At the DFT (PBEsol) level, layered LiTiO₂ (-1.6% axial strain in the [1-100] direction) shows a mean transverse strain of 0.353 %.
According to DFT (PBEsol), rhombohedral NaLiNb₂O₆ in R3 (+2% axial strain in the [0001] direction) has a mean transverse strain of -0.495 %.
According to DFT (PBEsol), rutile titanium dioxide (-0.75% axial strain in the [001] direction) has a mean transverse strain of 0.254 %.
At the DFT (PBE) level, trigonal Cs₂AgCrCl₆ in P-3m1 (+1% axial strain in the [11-20] direction) shows a mean transverse strain of -0.184 %.
According to DFT (PBEsol), rhombohedral ordered Ta₀.₆Nb₀.₄C in R-3m (+2% axial strain in the [11-20] direction) has a mean transverse strain of -0.481 %.
At the DFT (PBEsol) level, rhombohedral ordered Sn₀.₂₅Ge₀.₇₅ in R3m (+1% axial strain in the [0001] direction) shows a mean transverse strain of -0.188 %.
At the r2SCAN meta-GGA level, delafossite copper tantalum nitride in R-3m (-1% axial strain in the [1-100] direction) shows a mean transverse strain of 0.198 %.
According to DFT (PBEsol), hexagonal MnRhGe in P-62m (-3% axial strain in the [1-100] direction) has a mean transverse strain of 1.229 %.
At the DFT (PBE) level, Cd3ZnSe2Te2 in P3m1 (-4.5% uniaxial strain along [0001]) shows a mean transverse strain of 1.512 %.
According to DFT (PBE), C40 vanadium disilicide (-3% axial strain in the [11-20] direction) has a mean transverse strain of 0.445 %.
At the r2SCAN meta-GGA level, TaTi4C5 in R-3m (+1.5% uniaxial strain along [0001]) shows a mean transverse strain of -0.283 %.
At the DFT (PBEsol) level, GaScO3 in R-3 (-0.75% uniaxial strain along [11-20]) shows a mean transverse strain of 0.272 %.
According to DFT (PBEsol), rhombohedral alumina in R3m (+2.4% axial strain in the [0001] direction) has a mean transverse strain of -0.356 %.
At the DFT (PBEsol) level, wurtzite ZnSe in P63mc (+1% uniaxial strain along [0001]) shows a mean transverse strain of -0.254 %.
According to DFT (PBE), tetragonal ordered AlAs₀.₅P₀.₅ in P-4m2 (-0.5% axial strain in the [110] direction) has a mean transverse strain of 0.164 %.
According to DFT (PBEsol), monoclinic InCuO in P2/c (+1.5% axial strain in the [100] direction) (remark: doubtful) has a mean transverse strain of -0.647 %.